{"formula": "α-cristobalite SiO2(101) surface with 4.9 single silanol groups per nm²", "case": "C atom (in C4FeO4; bonded to O and Fe; one of 4 alike) of the adsorbed product of the step Fe(CO)5 → Fe(CO)4* + CO, areal coverage of 0.61 per square nanometer", "xc": "r2SCAN ΔSCF on r2SCAN+rVV10 geometries", "remark": "its lab check passed, but had no case like this; the product may have lower forms; less sure, as electrons probably drifted into a level that the hole pulls down", "C 1s binding energy (referenced to the vacuum level of the adsorbate-free surface, calibrated to one measured line) [eV]": 292.44}
{"formula": "a-Si3N4 with 4.3 NH2 sites and 4.3 NH sites per nm² of surface", "case": "C atom (in a molecule with no bond to the surface; bonded to 3 H and N; one of 2 alike) of intact adsorbed SiMe3(NMe2), areal coverage of 0.86 per square nanometer", "xc": "r2SCAN ΔSCF on r2SCAN+rVV10 geometries", "remark": "its lab check passed, but had no case like this; one small patch, and a learned potential made the glass; the surface is metastable, as it has a lower form", "C 1s binding energy (referenced to the vacuum level of the adsorbate-free surface, calibrated to one measured line) [eV]": 290.21}
{"formula": "hydroxylated monoclinic HfO2(-111), with 2.3 terminal OH and 2.3 bridging OH per nm²", "case": "C atom (in C9H23HfN3; bonded to 2 H, N and C; one of 2 alike) of the adsorbed product of the step O-Hf(NEtMe)3* + O → O-Hf(NEtMe)2(NMeCHMe)* + OH (earlier: Hf(NEtMe)4 binds at O-H and loses NEtMe as HNEtMe), coverage 0.76 per nm²", "xc": "PBEsol ΔSCF on r2SCAN+rVV10 geometries", "remark": "its lab check passed, but had no case like this; the product may have lower forms", "C 1s binding energy (referenced to the vacuum level of the adsorbate-free surface, calibrated to one measured line) [eV]": 290.36}